Q: What does r2SCAN give for K₄Cu₄SeS₃ [Imm2, orthorhombic] ((010)-plane biaxial strain: +2.4%)?
A: The strain energy Es is 10.67 meV atom⁻¹ and the average in-plane stress (tensile positive) is 3.069 GPa.